Simulation summary

Q: What does r2SCAN ΔSCF on r2SCAN+rVV10 geometries give for an N atom (in a molecule with no bond to the surface; bonded to 2 C; accepting an H bond from O) of intact adsorbed pyridine on SiO2(101) (α-cristobalite, single SiOH: 4.9 nm⁻²) (surface concentration Γ = 0.61 nm⁻²) (remark: its lab check passed, but had no case like this)?
A: The N 1s binding energy (referenced to the vacuum level of the adsorbate-free surface, calibrated to one measured line) is 405.05 eV.

Task: estimate the r2SCAN ΔSCF on r2SCAN+rVV10 geometries result for a surface N atom (bonded to 2 Si, and to Hf of the adsorbate; 0.3 Å below the adsorbate-free surface's top heavy atom) beside the adsorbed product of the step Hf(NEtMe)4 → Hf(NEtMe)3* + NEtMe* on clean β-Si3N4(0001) surface (surface concentration Γ = 0.67 nm⁻²) (remark: its lab check passed, but had no case like this; the surface is metastable, as it has a lower form; the product may have lower forms).
Answer: N 1s binding energy (referenced to the vacuum level of the adsorbate-free surface, calibrated to one measured line) 402.93 eV, ΔEB(N 1s) relative to the substrate line 0.29 eV, N 1s core-level shift excluding final-state screening, relative to the same line of the substrate 0.63 eV and final-state component of the N 1s CLS (referenced to the substrate line) -0.34 eV